F/NH-terminated a-Si<sub>3</sub>N<sub>4</sub> (4.3 F/nm², 4.3 NH/nm²), etch step (*N)2(*NH)SiF + H2O(g) → (*N)(*NH)SiF(OH) + *NH (H2O breaking the Si-N back bond (to *N)), reacting Si: initial d(Si-F) = 1.59 Å, d(Si-N) = 1.69, 1.80, 1.84 Å, 1.84 Å bond broken, 1.16 nm² supercell; HSE06-D3(BJ)//r²SCAN+rVV10 (remark: not checked against measurements; one patch of a glass that a learned potential made; one site of one small amorphous model; the surface is metastable, as it has a lower form); adsorption energy before reaction (negative if bound): -0.61 eV
interstitial Cu near the interface of SiO2 on Si(001) (model 2), 2.7 Å into the Si from interface 1, bonded to 1 O + 6 Si at charge +1, bonded to 1 O + 1 Si at charge -1, Fermi level at the VBM of Si, against fcc Cu; HISS (remark: one site in one model; a hybrid's energy for a metal is a doubtful reference; not checked against measurements); formation energy (charge +1): 0.65 eV; formation energy (charge 0): 2.06 eV
4H-CSi, O<sub>C</sub>–C<sub>Si</sub> pair, 4H polytype, charge +1, spin 1/2, on the hexagonal site of C and the quasi-cubic site of Si, about Cs symmetry, nucleus: C with 3 C at 1.56 to 1.57 Å, part of the defect and with the most spin; PBEsol on HSE06 geometries; isotropic ¹³C hyperfine coupling a: 63.0 MHz; axial ¹³C hyperfine coupling b (A∥ = a + 2b): 49.2 MHz; net spin on the atom (in its Voronoi cell): 0.464 electrons
shorted capacitor of polar (Pca21) Hf0.5Zr0.5O2 (001) on Ti-ended TiN(111) and under Ir(111), 8 cation planes thick, ordered alloy, rock-salt TiN and fcc Ir strained to fit the film, abrupt single-domain model, polarization counted from cubic fluorite; r²SCAN+rVV10 (remark: not checked against measurements; the top electrode is strained by up to 6.9%); difference between the polarities in the two interfaces' mean electron barrier (polarized up minus down): 0.76 eV; energy difference between the polarities (polarized up minus down): -2.06 J/m²; voltage on the top electrode that makes both polarities equally stable (to first order): 1.94 V
NH<sub>3</sub>(ads) on (CH<sub>3</sub>)<sub>3</sub>CN-precovered Mo(321) with a (CH<sub>3</sub>)<sub>3</sub>CN areal density of 3.0 × 10^14 cm⁻², slab area 1.67 × 10⁻¹⁴ cm² per cell; rev-vdW-DF2 (remark: this method missed its lab check on clean surfaces; the layer rearranges into a lower form than its reference; the search may have missed a lower arrangement of the layer; the clean surface's cell may differ in width); change in adsorption energy from the clean surface (positive if weaker): 0.19 eV
interstitial C near the interface of SiO2 on 4H-SiC(1-100), 6.2 Å into the 4H-SiC from interface 2, bonded to 1 C + 2 Si at charge +2, bonded to 4 Si at charge -2; HISS (remark: one site in one model; its depth differs with its charge; the same calculation in HSE06 missed its lab check); effective correlation energy U (charge 0): 1.10 eV
C-type O<sub>3</sub>Y<sub>2</sub>, point defect Hf<sub>Y</sub>, charge 0, spin 1/2, on the Y site with 6 O at a mean 2.28 Å, about C1 symmetry, nucleus: Y with 6 O at 2.23 to 2.43 Å, with the most spin; DD-PBE0 on HSE06 geometries (remark: hardly checked against measurements for such a metal; the orbital term is left out, and may be large; the isotropic part lacks core polarization); isotropic ⁸⁹Y hyperfine coupling a: -36.5 MHz; axial ⁸⁹Y hyperfine coupling b (A∥ = a + 2b): -3.58 MHz
bare Co(0001), C atom (bonded to H and 2 C, and to Co of the surface; C-C 1.43 to 1.44 Å, C-surface Co 2.02 Å; one of 2 alike) of intact adsorbed PhSH, coverage 1.19 per nm²; r²SCAN ΔSCF on r²SCAN+rVV10 geometries (remark: its lab check passed, but had no case like this; at best metastable, as a reacted form is lower); core-level C 1s binding energy (from the Fermi level, calibrated to one measured line): 284.34 eV
baddeleyite-type HfO<sub>2</sub>, Sr<sub>Hf</sub>–Si<sub>Hf</sub> pair, charge -1, spin 1/2, about C1 symmetry, nucleus: Hf with 7 O at 1.99 to 2.27 Å, 2.16 Å from the atom with the most spin; DD-PBE0 on HSE06 geometries (remark: this charge is never the stable one; the isotropic part lacks core polarization); isotropic ¹⁷⁷Hf hyperfine coupling a: -18.8 MHz; axial ¹⁷⁷Hf hyperfine coupling b (A∥ = a + 2b): -0.75 MHz
MgO (Fm-3m), Na on Mg's site next to a vacancy of Mg, charge +1, spin 2, about C2v symmetry, nucleus: O with 4 Mg at 2.02 to 2.21 Å and 1 Na at 2.25 Å, with the most spin, mean of 2 alike; DD-PBE0 on HSE06 geometries; isotropic ¹⁷O hyperfine coupling a: -11.6 MHz; axial ¹⁷O hyperfine coupling b (A∥ = a + 2b): -31.1 MHz; quadrupole coupling eQVzz/h of ¹⁷O: -16.3 MHz; net spin on the atom (in its Voronoi cell): 0.858 electrons
atom of tungsten replacing aluminum at the coincidence interface joining the (110) face of NiAl to the (0001) face of ruthenium, A = 0.93 nm² per solute, coincidence lattice of 8:15 surface meshes, azimuthal rotation 30°, Ru strained by -0.2% and -2.2%; RPBE (remark: not checked against measurements; an idealized interface, with no sites tried inside the Ru); segregation energy from a substitutional site in bulk NiAl (negative if bound) (most stable site): -0.64 eV
Sc-terminated ScSi(010) with subsurface interstitial O, axes c < a < b, the most weakly bound atom of an adsorbed layer of 5.2 O atoms/nm² (3 per cell), with the others left on the surface, most stable site up to 2.15 Å deep; rev-vdW-DF2; height of O above the clean surface's top atoms: -0.42 Å; distance from O to the nearest Si: 1.70 Å; distance from O to the nearest Sc: 2.03 Å; distance from O to the nearest other O of the layer: 2.51 Å; Bader charge of O: -1.50 e